DFT results

A neutral Ti vacancy (site 2 of 2) in Ti4Si3Ge (P2/m) (32-atom cell, from the pure elements) was studied in GGA-PBEsol, where its formation enthalpy equals 1.85 eV.
Within GGA-PBE, the (001) surface of cadmium antimonide (No. 61) (8.7 Å thin film) is found to have a calculated smallest valence-to-conduction band gap at the same k-point of 0.746 eV.
Within r²SCAN, the (10-10) surface of NaHg2 (No. 191) (9.0 Å thin film) is found to have a density of states within about 0.2 eV of the Fermi energy of 0.350 states/eV per atom.
Within GGA-PBEsol, a neutral Cu interstitial in In2GaSb3 (P3m1) (24-atom cell) is found to have a maximum atomic displacement in the host lattice of 0.095 Å.
Within GGA-PBE, ordered Ge1.5SnSi0.5N4 (No. 5) is found to have a ΔH_mix relative to Ge3Si3N8 (C2) and Ge3Sn3N8 (C2) of 2.223 meV atom⁻¹.
disilicon dinitride oxide (No. 36) was studied in r²SCAN, where its calculated largest eigenvalue gap in the neighborhood of the Fermi level equals 5.606 eV and its calculated ε(lowest unoccupied) − ε(highest occupied) equals 5.606 eV.
ordered Hf0.25Ti0.75O2 (No. 21) was studied in GGA-PBEsol, where its enthalpy of formation equals -3.27 eV per atom.
The (010) surface of tantalum pentoxide (No. 65) (6.6 Å thin film) was studied in GGA-PBEsol (remark: doubtful: it includes the strain energy of another functional's geometry), where its specific surface energy equals 0.87 J m⁻².